r2SCAN+rVV10 gives hafnium disulfide (space group No. 164) (1T polytype, uniaxial tension along [10-10], all other stress components relaxed) (remark: past the first instability in r2SCAN+rVV10) a distance between the Hf-S neighbours that the load stretches most (at 15% tensile strain) of 2.730 Å, a distance between the Hf-S neighbours that the load stretches most (at 17.5% tensile strain) of 2.776 Å, a distance between the Hf-S neighbours that the load stretches most (at 20% tensile strain) of 2.827 Å, a distance between the Hf-S neighbours that the load stretches most (at 22.5% tensile strain) of 2.880 Å, a distance between the Hf-S neighbours that the load stretches most (at 25% tensile strain) of 2.937 Å and a distance between the Hf-S neighbours that the load stretches most (at 27.5% tensile strain) of 3.000 Å.